Simulation summary

HSE06-D3//r2SCAN+rVV10 run on BuOH adsorbed on hydroxylated anatase TiO2(001), with 4.7 terminal OH per nm², coverage 0.78 per nm², intact (remark: not checked against measurements; the real surface's reconstruction is left out) finished: ΔE_ads (negative means binding) = -1.04 eV
HISS run on amorphous gallium zinc oxide (Ga:Zn = 1:1 in atomic ratio) with interstitial oxygen, at a site where it rests at charge 0 as a peroxide ion, with O bonded to Zn at 2.02 Å, Ga at 2.04 Å, Zn at 2.25 Å, and O bonded to Zn at 1.99 Å, Zn at 2.02 Å, Fermi level at the conduction band minimum, against ½O2 (remark: a learned potential made the glass; not checked against measurements, and a related check on crystals missed; one site in one model) finished: defect formation energy E^f[X^q] for q = 0 = 0.91 eV, defect formation energy E^f[X^q] for q = -2 = -2.86 eV
HSE06 on r2SCAN geometries run on amorphous In-Ga-O with In:Ga = 1:1, metal with the most spin at an O vacancy (charge +1) (remark: not checked against measurements; a learned potential made the glass; this method's Ga and In couplings were 30 to 70% too small in two measured radicals; the isotropic part lacks core polarization; such forms are almost never the stable ones; some sites may ionize in a larger cell) finished: isotropic ¹¹⁵In hyperfine coupling (mean over 12 sites where that is In) = 3772 MHz, minimum isotropic ¹¹⁵In hyperfine coupling constant among 12 sites where that atom is In = 2042 MHz, ¹¹⁵In isotropic hyperfine parameter a_iso (upper end of the range over 12 sites where that metal is In) = 7983 MHz, scatter (1σ) of the isotropic ¹¹⁵In hyperfine coupling (over 12 sites where that is In) = 2117 MHz
DD-PBE0 on r2SCAN+rVV10 geometries run on superlattice of alternating (110) layers of perovskite SrTiO₃ and BaTiO₃, 2 and 2 cation planes in turn, stress-free, space group Pc (remark: not checked against measurements) finished: theoretical band gap E_g = 3.57 eV
r2SCAN (VASP) run on cubic gallium(III) phosphide in #216, Ge_Ga at the (111) intrinsic stacking fault, charge +1, relative to its site in the bulk on the polar fault's lower-energy side (remark: not checked against measurements; uncertain by about 0.005 eV from the potential step across the fault) finished: E_site at d = 0.4 Å from the fault center (cation-face side, hexagonal layer) = 0.001 eV, segregation energy E_seg (negative if favourable) in locally hexagonal stacking, 2.8 Å from the fault centre on the anion-face side = 0.007 eV, E_site at d = 3.6 Å from the fault center (cation-face side, cubic layer) = -0.004 eV, site energy E_site in cubic (ABC) stacking at a distance of 5.9 Å from the central plane of the fault in the anion-face direction = 0.002 eV, E_site at d = 9.9 Å from the fault center (cation-face side, cubic layer) = 0.003 eV
r²SCAN run on zinc-blende SiGe in F-43m, interstitial C, an ordered alloy, charge -1, Cs symmetry, local vibrational mode: the highest of 3 finished: ¹²C→¹³C isotope shift of the harmonic frequency for the defect's C atom = -33.4 cm-1
rev-vdW-DF2 run on surface reaction HCOOH(ads) → CHOH(ads) + O(ads) on Ru(0001) precovered with 1.3 ethylcyclopentadienyl groups per nm², 1.59 nm² cell (remark: this method missed its lab check on clean surfaces' barriers; the clean surface's cell may differ in width) finished: ΔΔE_TS (covered − clean, each vs. gas phase) = 0.08 eV
transition-state theory on rev-vdW-DF2//r2SCAN+rVV10 run on W (110), bare, reaction Mo(PhEt)2 → C16H19Mo* + H* (by C-H scission; Mo(PhEt)2 = bis(ethylbenzene)molybdenum) at a full inhibitor layer of acetic acid (bound by AcOH → C2H3O2* + ½ H2; 7.4 per nm²), 1.48 nm² cell, gas at 10 Pa (remark: not checked against measurements; a structure isn't fully relaxed; from a constrained structure, not a true saddle; the final products' energy is unknown; the inhibitors move aside, over an unknown barrier; with estimated vibrations) finished: common logarithm of the net per-site reaction rate in s⁻¹ at 150 °C, competition from other reactions ignored = -55.4, common logarithm of the net per-site reaction rate in s⁻¹ at 250 °C, competition from other reactions ignored = -45.4, common logarithm of the net per-site reaction rate in s⁻¹ at 350 °C, competition from other reactions ignored = -38.5
r2SCAN-D4//ωB97X-D3(BJ) run on gas-phase ion-pair formation e⁻ + Ru(allyl)Cl(CO) → RuCl(CO)⁻ + allyl⁺ + e⁻ (remark: not checked against measurements) finished: thermochemical threshold at 0 K = 9.06 eV
HSE06 run on cubic dysprosium(III) oxide in #206, magnesium dopant on a dysprosium site, on the 8a site with 6 O neighbours at a mean 2.28 Å finished: distance between Mg and its nearest neighbor O in the +3 charge state = 1.93 Å, off-center displacement of Mg (charge state +3) = 0.66 Å, distance between Mg and its nearest neighbor O in the +2 charge state = 1.96 Å, off-center displacement of Mg (charge state +2) = 0.48 Å, distance between Mg and its nearest neighbor O in the +1 charge state = 2.01 Å, off-center displacement of Mg (charge state +1) = 0.34 Å
RPBE//r2SCAN+rVV10 run on amorphous HfO2 with 6.7 F per nm², etch step *HfF4 + HF(g) → *HfF4-F + H (on 1 O) (HF splitting its H-F bond), at a site where one Hf atom starts bonded to O at 1.96, O at 2.03, O at 2.03, F at 2.16, F at 2.18, F at 2.25, F at 2.43 Å, 1.19 nm² cell (remark: not checked against measurements; a barrierless path may exist; a higher saddle may lie on the way; one patch of a glass that a learned potential made; one site of one small amorphous model; other bonds change too; the product isn't quite the equation's; the saddle covers only a later part of the step; the saddle covers only part of the step; the surface is metastable, as it has a lower form) finished: activation energy of the reverse reaction = 0.00 eV
HSE06 run on interstitial F in amorphous In-Ga-Zn-O with an In:Ga:Zn atomic ratio of 3:1:2, at a site where it rests at charge -1 as a fluoride ion, with F bonded to Zn at 1.93 Å, Zn at 2.09 Å, Zn at 2.16 Å, Fermi level at the conduction band minimum, against ½F2 (remark: a learned potential made the glass; not checked against measurements; one site in one model; includes a lasting rearrangement of the glass) finished: defect formation energy E^f[X^q] for q = -1 = -3.29 eV